Calculated properties

Crystal & Space group & Case & expt. & Theory & Remark & Result \\
\hline
LaPt$_{2}$Zn$_{2}$ & P4/mmm & - & - & optB88-vdW+U & - & mean density of states in a window of roughly ±0.2 eV centred on E$_{F}$ 0.496 states/eV per atom \\
MnBeSe$_{2}$ & I$\bar{4}$2d & with the lattice vectors of MgBeSe$_{2}$ & - & BEEF-vdW & - & largest atomic spin magnetic moment 4.352 μ_B \\
cesium tetrafluoromanganate(II) (Cs$_{2}$MnF$_{4}$) & I4/mmm & - & - & r²SCAN & - & theoretical energy band gap 2.91 eV \\
HfZr$_{2}$Se$_{3}$Te$_{3}$ & P3m1 & - & - & TM & - & mean density of states in a window of roughly ±0.2 eV centred on E$_{F}$ 0.218 states/eV per atom \\
YNiS$_{3}$ & Pnma & biaxially strained by -3% in the (001) plane & - & PBEsol & - & volume per atom 17.1 Å³ per atom \\
Mg$_{2}$Ti$_{3}$GaO$_{8}$ & R$\bar{3}$m & with the lattice vectors of Mg$_{2}$Al$_{3}$GaO$_{8}$ & - & r²SCAN & - & average nearest-neighbor distance ⟨d$_{NN}$⟩ 1.896 angstrom; Ti-site bond length averaged over the 6 nearest neighbours 1.994 angstrom \\
aluminum monosulfide (AlS) & Cmcm & with the lattice vectors of GaS & - & rev-vdW-DF2 & doubtful & m$_{e}$* 0.50 m_e \\
Sc$_{3}$RuGa$_{2}$Zn$_{3}$ & P$\bar{6}$2m & - & - & r²SCAN & - & mean density of states in a window of roughly ±0.2 eV centred on E$_{F}$ 0.841 states/eV per atom; Hill-averaged shear modulus G$_{H}$ 34.58 GPa; Hill Young's modulus E$_{H}$ 92.64 GPa; single-crystal elastic constant C11 130.3 GPa; single-crystal elastic constant C12 71.13 GPa; single-crystal elastic constant C13 84.36 GPa \\
scandium(III) selenide (Sc$_{2}$Se$_{3}$) & Fddd & +3% uniaxial deformation along [001], cell otherwise fixed & unstrained Sc2Se3 (Fddd): band gap 2.13 eV & PBEsol & - & theoretical direct gap E$_{g}$,dir 0.423 eV \\
Y$_{3}$Ni$_{2}$Hg$_{3}$ & P$\bar{6}$2m & - & - & PBEsol+DMFT & - & theoretical energy band gap 0.00 eV \\
Cd$_{5}$Hg$_{2}$Se$_{7}$ & R3m & - & - & r²SCAN & - & theoretical energy band gap 0.31 eV \\
Na$_{3}$ScCl$_{6}$ & R$\bar{3}$ & - & - & DD-RSH-CAM & - & theoretical energy band gap 8.29 eV \\